First-principles data

DFT (PBEsol) run on PbCrF6 (R-3m) finished: magnetic moment = 0.25 μB/atom
DFT (PBEsol) run on LaMoO4 (C2/c) finished: magnetic moment = 0.16 μB/atom